Compound; Method; Remark; Result
Fm-3m HoTe(100) on I4/mmm Rb2CaH4(001); r2SCAN+rVV10; this method failed a lab check: work of separation; work of separation per unit area 0.48 J/m²
cubic LaPt₂ (100)/orthorhombic GeS (001); r2SCAN+rVV10; this method failed a lab check: work of separation; work of separation per unit area 2.07 J/m²
fcc Au (110)/trirutile Bi₂MgO₆ (110); r2SCAN+rVV10; this method failed a lab check: work of separation; work of separation per unit area 1.56 J/m²
hexagonal Ti₅Si₃ (0001)/cubic Ir (111); r2SCAN+rVV10; -; "work of separation per unit area 5.69 J/m²; shortest interfacial contact distance 2.41 Å; ΔΦ (Ti₅Si₃ relative to Ir) -2.52 eV"
trigonal GeO₂ (101̄0)/orthorhombic Ta₃N₅ (110); r2SCAN+rVV10; -; "work of separation per unit area 2.18 J/m²; shortest interfacial contact distance 1.82 Å; interface dipole potential step ΔV 0.82 eV"
trigonal Ge₂Sb₂Te₅ (0001)/hexagonal Sr₃GaN₃ (0001); r2SCAN+rVV10; -; "work of separation per unit area 0.56 J/m²; shortest interfacial contact distance 2.97 Å; interface dipole potential step ΔV 1.04 eV"
L10 MnPt (001)/tetragonal BiOCl (001); r2SCAN+rVV10; this method failed a lab check: work of separation; work of separation per unit area 0.58 J/m²
trigonal CaMg₂Sb₂ (0001)/tetragonal CdSiAs₂ (110); r2SCAN+rVV10; -; "work of separation per unit area 0.68 J/m²; shortest interfacial contact distance 2.52 Å; interface dipole potential step ΔV -0.97 eV"
orthorhombic PdGe (111)/tetragonal MoSi₂ (001); r2SCAN+rVV10; -; "work of separation per unit area 2.66 J/m²; shortest interfacial contact distance 2.26 Å; ΔΦ (PdGe relative to MoSi₂) -0.05 eV"
I4/mmm Ba2SnO4(001) on P-43n Ag3PO4(100); r2SCAN+rVV10; -; "work of separation per unit area 0.93 J/m²; shortest interfacial contact distance 2.19 Å; interface dipole potential step ΔV -2.31 eV"
LiF (110) covered by Mg (0001); r2SCAN+rVV10; this method failed a lab check: a work of adhesion's change between two substrates; "interface separation energy 0.44 J/m²; work of adhesion (capped at twice the metal surface energy) 0.44 J/m²; angle of contact 110 deg"
hexagonal Ta₂GaC (0001)/cubic ScPt₃ (111); r2SCAN+rVV10; -; "work of separation per unit area 4.99 J/m²; shortest interfacial contact distance 2.55 Å; ΔΦ (Ta₂GaC relative to ScPt₃) 0.10 eV"